Computed values

[DFT (r2SCAN)] tetragonal lanthanum niobium germanide LaNb₂Ge₂ in #139, (116) facet: surface formation energy = 1.6 J m-2
[DFT (r2SCAN)] cubic Ag₂MoO₄, (210) facet: surface formation energy = 0.5 J m-2
[r2SCAN+rVV10] cubic Na-Cd compound NaCd₃ in #225, (001) facet: surface formation energy = 0.6 J m-2
[DFT (r2SCAN)] hexagonal Sc-Fe-Al compound Sc₂Fe₃Al in #194, (202̄1) facet: surface formation energy = 2.0 J m-2
[DFT (r2SCAN)] hexagonal Al(IO₃)₃ in #173, (112̄1) facet: surface formation energy = 0.7 J m-2
[r2SCAN+rVV10] monoclinic Cu₂SiTe₃ in #9, (101) facet (remark: may be polar): surface formation energy = 0.5 J m-2
[DFT (r2SCAN)] Tm2Zn17 in R-3m, (0001) surface: surface formation energy = 1.2 J m-2
[DFT (r2SCAN)] monoclinic zirconium niobium carbide Zr₂NbC₂ in #12, (201̄) facet: surface formation energy = 2.0 J m-2
[r2SCAN+rVV10] hexagonal Nb₄H₃Se₂S₆ in #194, (0001) facet: surface formation energy = 0.2 J m-2
[r2SCAN+rVV10] monoclinic ordered GeTe₀.₅Se₀.₅ in #6, (102̄) facet: surface formation energy = 0.3 J m-2
[r2SCAN+rVV10] tetragonal strontium aluminum oxide Sr₁₂Al₁₄O₃₃ in #82, (310) facet (remark: perhaps lowered by a distortion): surface formation energy = 1.2 J m-2
[DFT (r2SCAN)] RbMoSbO6 in Ima2, (110) surface (remark: perhaps lowered by a distortion): surface formation energy = 1.0 J m-2
[r2SCAN+rVV10] Cs2ZrW3O12 in C2, (010) surface: surface formation energy = 0.8 J m-2
[r2SCAN+rVV10] orthorhombic GeS in #36, (010) facet: surface formation energy = 0.2 J m-2
[DFT (LDA)] Ru2Si in Pnma, (001) surface: surface formation energy = 2.8 J m-2
[DFT (r2SCAN)] monoclinic tin selenide Sn₅Se₇ in #12, (101) facet: surface formation energy = 0.1 J m-2
[r2SCAN+rVV10] orthorhombic P₂S₃ in #62, (100) facet: surface formation energy = 0.2 J m-2
[DFT (r2SCAN)] V2SiO5 in P-1, (011) surface: surface formation energy = 1.3 J m-2
[r2SCAN+rVV10] monoclinic Ba₅Nb₂O₉(O₂) in #15, (111̄) facet: surface formation energy = 1.0 J m-2
[r2SCAN+rVV10] InSbTe4 in C2/m, (201) surface: surface formation energy = 0.2 J m-2
[DFT (r2SCAN)] cubic barium indium oxide BaInO₃ in #221, (110) facet: surface formation energy = 0.8 J m-2
[DFT (r2SCAN)] tetragonal Mn-Ni-In compound MnNi₂In₄ in #123, (001) facet: surface formation energy = 1.1 J m-2
[DFT (r2SCAN)] cubic BaSnO₃ in #221, (210) facet: surface formation energy = 1.4 J m-2
[DFT (r2SCAN)] orthorhombic Th-Sc compound ThSc₄ in #65, (111) facet: surface formation energy = 1.3 J m-2
[DFT (r2SCAN)] Ga2AlAsSe3 in Cm, (10-1) surface: surface formation energy = 0.5 J m-2
[r2SCAN+rVV10] monoclinic SbTeSe₄ in #10, (001) facet: surface formation energy = 0.2 J m-2
[DFT (r2SCAN)] hexagonal Mo-Ru compound MoRu₃ in #194, (101̄3) facet: surface formation energy = 2.9 J m-2
[DFT (r2SCAN)] hexagonal titanium palladium germanide TiPdGe in #189, (101̄0) facet: surface formation energy = 1.8 J m-2
[DFT (r2SCAN)] rhombohedral sodium tantalum oxide NaTaO₃ in #167, (112̄6) facet: surface formation energy = 1.3 J m-2
[DFT (r2SCAN)] RhTi3S6 in R-3, (2-1-16) surface: surface formation energy = 0.6 J m-2
[DFT (r2SCAN)] rhombohedral Co-Al compound Co₃Al₄ in #166, (112̄0) facet: surface formation energy = 2.0 J m-2
[DFT (r2SCAN)] Al5As3S3 in Pmm2, (100) surface: surface formation energy = 0.7 J m-2